When Mg4AgCu [I422] is calculated with PBEsol, the theoretical bandgap energy is 0.00 eV.

We ran HSE12 on a (10-10)-oriented GaMg2 surface [R32] (d_slab = 6.2 Å) and found that its theoretical bandgap energy is 0.00 eV.

When Sn2TaS2Se4 [C2/m] is calculated with HSE06+D3(BJ), the theoretical bandgap energy is 0.00 eV.

When Ag2GeTe3 [Cmc21] is calculated with PBEsol (remark: doubtful: the gap is so narrow that the bands may be crossed or inverted), the theoretical bandgap energy is 0.09 eV. Measurements on Ag2GeTe3 (phase not stated) find a band gap of 0.25 eV (electrical).